DFT results

With optB88-vdW//rev-vdW-DF2, we obtain for the reaction Cu(P(CH3)3)(acac)* → Cu(CH3C(O)CHC(CH2)O)(P(CH3)3)* + H* on Al-terminated θ-CuAl2(001) precovered with 5.5 C2H5 per nm² (1.83 nm² cell, acac: acetylacetonate) (remark: the same calculation in rev-vdW-DF2 missed its lab check on clean surfaces' barriers; the surface itself rearranges; an adsorbed state may be short-lived; it may split as it lands; the layer rearranges into a higher form than its reference, and a lower one may exist) an Ea from the adsorbed reactant of 1.63 eV.

With harmonic transition-state theory on RPBE//rev-vdW-DF2, we obtain for H transfer to the surface (SiH3CH3* → SiH2CH3* + H*) on the Si-terminated Mo3Si(110) slab with a preadsorbed Mo layer of 17.7 atoms nm⁻² (cell cross-section 1.35 nm^2) (remark: an adsorbed state may be short-lived; no saddle, as the path falls straight to the products; may be too fast, as any rise to the separated fragments isn't counted; a reactant or product has no intact minimum; further bonds break past the saddle) a lg(k_rev/s⁻¹) at 300 °C, site-normalised, unit coverages of -3.2.

With hybrid DFT (HSE06), we obtain for defect complex of N_O and H near the interface of amorphous Al2O3 on amorphous InGa3Zn2O8 (0.2 Å from interface 1 on the amorphous InGa3Zn2O8 side) (remark: one site in one model; not checked against measurements) a hydrogen binding energy with respect to interstitial H 5.5 Å into amorphous InGa3Zn2O8 (positive = bound), Fermi level at the conduction-band minimum of amorphous InGa3Zn2O8 of 1.36 eV.

Calculations on an O atom (bonded to 2 In, 1 Ga and 1 Zn; 3.64 Å from the defect) at interstitial H (charge +1; as a hydroxyl; nearest metals Zn at 2.6 Å, Ga at 2.8 Å, In at 2.8 Å, In at 2.8 Å and Ga at 2.9 Å) in amorphous InGaZnO_x (In/Ga/Zn molar ratio 2/1/3) with HSE06 on r2SCAN geometries (remark: such values missed their lab check; a learned potential made the glass; includes a lasting rearrangement of the glass) yield a ¹⁷O quadrupole coupling constant (C_Q) of 4.29 MHz.

With r2SCAN+rVV10, we obtain for α-cristobalite SiO2(101) carrying 4.9 Q3 silanols per nm², with 1.2 OH per nm² exchanged for Cl (1.63 nm^2 surface supercell) a HOMO level of the slab's upper half relative to vacuum of -8.33 eV and a lowest unoccupied eigenvalue of the upper half of the slab, aligned to the vacuum level of -1.62 eV.

Calculations on a Cl atom (in Cl3Si; bonded to Si; Cl-Si 2.10 Å) of reacted SiCl4 (split into Cl3Si (on O) and Cl (on In)) on bare (111) surface of cubic bixbyite In2O3 (surface coverage 0.56 nm⁻²) with PBEsol ΔSCF on r2SCAN+rVV10 geometries (remark: its lab check passed, but had no case like this; other products may be lower) yield a BE(Cl 2p3/2) relative to E_vac of the surface prior to adsorption (single-line experimental calibration) of 205.70 eV.

Calculations on the reaction Si2Cl6* → 2 SiCl3* on Si-terminated NiSi2(111) precovered with 15.6 Ni per nm² (1.15 nm² cell) with harmonic transition-state theory on optB88-vdW//rev-vdW-DF2 (remark: the same calculation in rev-vdW-DF2 missed its lab check on clean surfaces' barriers; only an estimate, as no saddle converged; further bonds break past the saddle) yield a log10 of the forward rate constant in s⁻¹ at 200 °C of 9.6, a log10 of the forward rate constant in s⁻¹ at 300 °C of 10.1, a log10 of the forward rate constant in s⁻¹ at 400 °C of 10.4, a lg(k_rev/s⁻¹) at 300 °C, site-normalised, unit coverages of -10.2 and a log10 of the reaction probability per incident gas molecule at 300 °C of 0.0.

Calculations on interstitial H in amorphous In-W-O with an In/W atomic ratio of 14/1 (realization no. 3 of the 156-atom cell) with HSE06 (relaxed in HSE06) (remark: a learned potential made the glass; the activation energy is too high, to judge by measurements on In-Ga-Zn oxides) yield a long-range migration barrier from the lowest-energy site, charge state +1 of 1.33 eV.

With LC-ωPBE-D3(BJ)/SMD//B3LYP-D4, we obtain for the aqueous oxidation of the Zn-Te bond of Zn(OH)(H2O)2-TeH (a cluster model of ZnTe) by H2O2 (3 further explicit waters, etchant at 1 mol/L, an alternative to the lowest path found, one-step oxidation) (remark: this method missed its lab check; the metal has fewer neighbors than in many solids, so may react far more easily than its film; the metal may hold too few waters; ωB97M-V's barriers on metals are below measured ones) a ΔG‡(25 °C, largest rise from reactants or any earlier minimum) of 129.2 kJ mol⁻¹.

Calculations on an O atom (neighbours Ga at 1.87 Å (which has 4 O), Zn at 2.00 Å (4 O), In at 2.04 Å (4 O); 2.48 Å from the defect) at an O vacancy (charge +2; the missing O was bonded to 1 In, 1 Ga and 1 Zn; nearest metals In at 2.2 Å, Ga at 2.3 Å, Zn at 2.4 Å, Zn at 3.2 Å and Zn at 3.3 Å) in amorphous InGaZnO_x (In/Ga/Zn molar ratio 1/1/2) (1 eV broadening, energies calibrated against the measured ZnO peak) with r2SCAN with half a core hole (remark: such values missed their lab check; a learned potential made the glass) yield an O K-edge XANES onset energy at σ = 0.25 Mb of 530.68 eV, an intensity-weighted mean energy of the O K-edge absorption (528–548 eV) of 538.61 eV, an O K-edge XANES peak energy (peak 1 of 3) of 531.4 eV, a photon energy of O K-edge absorption peak 2 of 3 of 537.0 eV and an O K-edge photoabsorption peak location (no. 3 of 3) of 546.1 eV.

Calculations on C on O's site next to Ta on Hf's site in monoclinic HfO2 (P21/c) (charge -2, spin 1/2, on the O site with 4 Hf at a mean 2.20 Å, about C1 symmetry, nucleus: Ta with 1 C at 2.03 Å and 6 O at 2.08 to 2.28 Å, part of the defect and with the most spin) with hybrid DFT (HSE06) (remark: transition-metal guests' couplings missed their lab check; much of the isotropic part may be the PAW potential's error; the PAW potential made test molecules' isotropic parts too large; the orbital term is left out, and may be large; the isotropic part lacks core polarization; in a test radical the isotropic part was over 25% off the all-electron value) yield an isotropic hyperfine coupling constant of ¹⁸¹Ta of -429 MHz.

Calculations on Fe on Zn's site in ZnInGaO4 (R3m) (ordered model, charge +1, 5 unpaired electrons, no free-carrier scattering, 1e20 defects/cm³) with PBEsol (partly with r2SCAN force constants) + T-matrix and Boltzmann transport (remark: the same calculation in r2SCAN missed its lab check on dopants that give free carriers; leaves out scattering by the defect's spin or reorientation; the real, disordered material conducts heat much less well) yield a ⟨τph-def⁻¹⟩ at 1.5 THz (mass difference only) of 0.013 ns⁻¹.